P-4m2 InGaSb$_2$ (100) [zincblende (110)]/I-42d AgInS$_2$ (101) stack by r2SCAN+rVV10 -> W$_{sep}$ 0.752 J m⁻², shortest film–substrate distance 2.55 Å, interfacial dipole -0.850 eV
Fm-3m Ag (110)/Fd-3m ZnAl$_2$O$_4$ (110) by r2SCAN+rVV10 with HSE06 band edges (remark: this method failed a lab check: a barrier's change between two metals on one substrate) -> E$_c$ − E$_F$ at the interface 2.02 eV, E$_F$ − E$_v$ at the interface 4.01 eV
P6$_3$/mmc Na$_3$As (0001)/R3m GeTe (11-20) heterojunction by r2SCAN+rVV10 with HSE06 band edges -> valence band offset ΔE$_v$ (positive if lower in GeTe) -0.361 eV, conduction band offset ΔE$_c$ (positive if lower in GeTe) -0.350 eV
Pnma TcP$_3$ (100)/P4$_2$/mnm SnO$_2$ (110) stack by r2SCAN+rVV10 -> W$_{sep}$ 1.31 J m⁻², shortest film–substrate distance 1.62 Å, interfacial dipole -0.832 eV
amorphous Zr0.6Si0.4O2 on GaN by r2SCAN with hybrid band edges (remark: a learned potential made the glass) -> valence band discontinuity (barrier for holes from GaN into Zr$_{0.6}$Si$_{0.4}$O$_2$) 1.50 eV
P6$_3$/mmc Lu (10-10)/P4$_2$/nmc ZrO$_2$ (001) stack, lattice match 2 by r2SCAN+rVV10 (remark: this method failed a lab check: work of separation) -> W$_{sep}$ 2.21 J m⁻²
Fm-3m LaTe(100) on Fm-3m Al(100) by r2SCAN+rVV10 -> W$_{sep}$ 1.24 J m⁻², shortest film–substrate distance 3.08 Å, Φ(LaTe) − Φ(Al) -1.48 eV
F-43m ZnTe (110)/I-42d CuInSe$_2$ (110) heterojunction by r2SCAN+rVV10 with HSE06 band edges -> valence band offset ΔE$_v$ (positive if lower in CuInSe$_2$) 0.0655 eV, conduction band offset ΔE$_c$ (positive if lower in CuInSe$_2$) 1.36 eV
monolayer SnSe2 on Pd(111) by r2SCAN+rVV10 with HSE06 band edges (remark: the sheet didn't stay whole; this method failed a lab check: a barrier's change between two contacts, against spectra) -> E$_c$ − E$_F$ at the interface 0.179 eV, E$_F$ − E$_v$ at the interface 1.26 eV
Cmc2$_1$ Si$_2$N$_2$O (110)/P4$_2$/nmc ZrO$_2$ (001) stack by r2SCAN+rVV10 -> W$_{sep}$ 2.64 J m⁻², shortest film–substrate distance 1.66 Å, interfacial dipole 0.611 eV
P-4m2 Si$_3$Ge (112) [diamond structure (110)]/Ia-3 La$_2$O$_3$ (110) heterojunction by r2SCAN+rVV10 with HSE06 band edges -> valence band offset ΔE$_v$ (positive if lower in La$_2$O$_3$) 3.14 eV, conduction band offset ΔE$_c$ (positive if lower in La$_2$O$_3$) -0.943 eV
Cmc2$_1$ MoP$_2$ (010)/P4$_2$/mnm NiF$_2$ (110) by r2SCAN+rVV10 with HSE06 band edges (remark: this method failed a lab check: a barrier's change between two metals on one substrate) -> E$_c$ − E$_F$ at the interface 2.26 eV, E$_F$ − E$_v$ at the interface 3.73 eV
β-Al$_x$In$_{1-x}$GaO$_3$ (x = 0.5)–β-AlIn$_x$Ga$_{1-x}$O$_3$ (x = 0.5) heterointerface, coherently strained to (001)-oriented β-Ga$_2$O$_3$ by a dielectric-dependent hybrid + spin-orbit coupling (remark: this method failed a lab check: barrier for holes) -> valence band offset ΔE$_v$ (positive if lower in β-AlIn$_{0.5}$Ga$_{0.5}$O$_3$) 0.156 eV
Fm-3m LaSe (100)/F-43m InP (110) stack by r2SCAN+rVV10 -> shortest film–substrate distance 2.93 Å, interfacial dipole -2.08 eV
R-3m Ge4As2Te7(0001) on I41/a BaWO4(112) by r2SCAN+rVV10 -> W$_{sep}$ 0.385 J m⁻², shortest film–substrate distance 2.99 Å, interfacial dipole -0.380 eV
PtS2 on PtTe2 by r2SCAN+rVV10 with HSE06 band edges (remark: this method failed a lab check: barrier for holes) -> valence band offset ΔE$_v$ (positive if lower in PtS$_2$) 2.16 eV